DFT results

When the band of the Hf-N stretch of N bonded to two C and Hf (mixed with the rock of CH3 bonded to N; one mode per cell) at the reacting site before the step O-Hf(C5H5)(NMe2)2* → O-HfH(C5H5)(NMe2)* + MeN=CH2 (earlier: HfCp(NMe2)3 binds at O-H and loses NMe2 as HNMe2) on hydroxylated (101) face of α-cristobalite SiO2 with 4.9 OH nm⁻² present as single silanols (slab model with a cell area of 1.6 nm²) is calculated with DFT-PBEsol (remark: not checked against measurements; rough, from few k-points), the infrared intensity (per cell, summed over both in-plane directions) is 20 km/mol.

When the band of the Ge-B stretch of BH2 bonded to two Ge (mixed with the skeletal bend at Ge bonded to B, Ge and two Si; the lower in wavenumber of 2 such; one mode per cell) at the reacting site after the step BH3(g) + H* → BH2* + H2(g) (at a surface Ge atom next to Ge) on H/Si(001)-(2×1) (slab model with a cell area of 2.4 nm²) is calculated with DFT-PBEsol (remark: not checked against measurements; the product may have lower forms; rough, from few k-points), the infrared intensity (per cell, summed over both in-plane directions) is 38 km/mol.